Compound	Space group	Functional	Magnetization M [μB/atom]
In4S3Cl3	P-31m	r2SCAN+rVV10	0.00
Lu4Rh7Ge6	Im-3m	DFT (r2SCAN)	0.00
Mo2GaN	P-6m2	DFT (r2SCAN)	0.00
Y2Th2UO10	R-3m	DFT (r2SCAN)	0.00